crystal & space group & case & theory & result \\
\hline
CeLi₈O₆ & R3̄, rhombohedral & - & r²SCAN & directionally averaged lattice thermal conductivity κl at 300 K for a monoisotopic composition (Peierls–Boltzmann equation, r2SCAN) 3.18 W m⁻¹ K⁻¹; 4-phonon to total scattering rate ratio for heat-carrying modes (phonon BTE, r2SCAN, 300 K) 9 % \\
RhF₃ & R3̄c, rhombohedral & - & r²SCAN & directionally averaged lattice thermal conductivity κl at 300 K for a monoisotopic composition (Peierls–Boltzmann equation, r2SCAN) 26.22 W m⁻¹ K⁻¹; 4-phonon to total scattering rate ratio for heat-carrying modes (phonon BTE, r2SCAN, 300 K) 10 % \\
delta-AlLiO₂ & - & - & r²SCAN & directionally averaged lattice thermal conductivity κl at 300 K for a monoisotopic composition (Peierls–Boltzmann equation, r2SCAN) 20.79 W m⁻¹ K⁻¹; 4-phonon to total scattering rate ratio for heat-carrying modes (phonon BTE, r2SCAN, 300 K) 20 % \\
perovskite SnCdO₃ & - & - & r²SCAN & directionally averaged lattice thermal conductivity κl at 300 K for a monoisotopic composition (Peierls–Boltzmann equation, r2SCAN) 4.19 W m⁻¹ K⁻¹; 4-phonon to total scattering rate ratio for heat-carrying modes (phonon BTE, r2SCAN, 300 K) 24 % \\
LuOCl & R-3m & temperature: 300 & r²SCAN+rVV10 & directionally averaged lattice thermal conductivity κl at 300 K for a monoisotopic composition (Peierls–Boltzmann equation, r2SCAN) 12.60 W m⁻¹ K⁻¹; 4-phonon to total scattering rate ratio for heat-carrying modes (phonon BTE, r2SCAN, 300 K) 4 %; thermal-conductivity-weighted median phonon mean free path at 300 K from r2SCAN BTE calculations 42.1 nm \\
LaSb₅O₁₂ & R3̄m, rhombohedral & - & r²SCAN & directionally averaged lattice thermal conductivity κl at 300 K for a monoisotopic composition (Peierls–Boltzmann equation, r2SCAN) 5.33 W m⁻¹ K⁻¹; 4-phonon to total scattering rate ratio for heat-carrying modes (phonon BTE, r2SCAN, 300 K) 3 % \\
AuK₃Ge₄ & Pmmn, orthorhombic & - & r²SCAN & directionally averaged lattice thermal conductivity κl at 300 K for a monoisotopic composition (Peierls–Boltzmann equation, r2SCAN) 0.69 W m⁻¹ K⁻¹; 4-phonon to total scattering rate ratio for heat-carrying modes (phonon BTE, r2SCAN, 300 K) 17 % \\